Formula & Symmetry & Method & Remark & Bulk modulus [GPa] \\
\hline
gadolinium copper oxide (GdCuO2) & R-3m & SevenNet-l3i5 (machine-learned potential) & - & 111 \\
Fe2Co3Ni4 & C2/m & MEAM (force field) & doubtful: it relaxed to a cell whose proportions differ from the given one's by over 8% & 200 \\
Ni-Sn compound NiSn2 & Pnma & DFT (PBEsol) & - & 78 \\
NaCuF3 & Pnma & SevenNet-0+D3(BJ) (machine-learned potential) & doubtful: it relaxed to a cell whose proportions differ from the given one's by over 8% & 67 \\
Mo-Ni compound MoNi2 & Cmcm & SevenNet-0 (machine-learned potential) & - & 231 \\
ordered Cs0.5Rb1.5K0.5Na0.5As & P3m1 & PET-OMat-S (machine-learned potential) & - & 11 \\
indium hafnium zirconium nitride (InHf3Zr2N4) & Cm & PET-MAD-S 1.6 (machine-learned potential) & - & 172 \\
titanium molybdenum cobalt silicide (Ti3MoCo2Si3) & Amm2 & SevenNet-l3i5 (machine-learned potential) & - & 182 \\
ordered Sr2Sn0.5Si0.5O4 & F222 & rigid-ion Morse (force field) & - & 62 \\
calcium lanthanum sulfide (CaLaS2) & P4/mmm & SevenNet-l3i5 (machine-learned potential) & - & 66 \\
WMo2Ge4Si2 & Fmm2 & DFT (PBEsol) & - & 196 \\
La-Ag-Pb compound La5AgPb3 & P63/mcm & r2SCAN meta-GGA & - & 50 \\
CsLiSeO4 & F-43m & DFT (PBEsol) & - & 36 \\
silver cadmium aluminum sulfide (AgCd2AlS4) & I-42m & DFT (PBEsol) & - & 67 \\
In6Al2Sb5PAs2 & Imm2 & PET-OMAD-S+D3(BJ) (machine-learned potential) & - & 53 \\
ordered Hf0.5Ti1.5CrIr & I4mm & MACE-MPA-0 (machine-learned potential) & - & 178 \\